First-principles data

* Sn2AsS (R-3m, no. 166), -3.6% uniaxial strain along [11-20], other dimensions held: HISS mean density of states in a window of roughly ±0.2 eV centred on EF 0.364 states/eV per atom, Fermi-surface average of vF 8.211 10⁵ m/s, σ_uniaxial (tensile > 0) -3.704 GPa
* tellurium disulfide (C2, no. 5): rVV10 (remark: doubtful: it relaxed to a cell whose proportions differ from the given one's by over 8%) V/N 26.9 Å^3/atom
* Pb2Ge3SeTe4 (Imm2, no. 44): HSE06 V/N 30.2 Å^3/atom
* Au5Ag (P-62m): r2SCAN V/N 17.5 Å^3/atom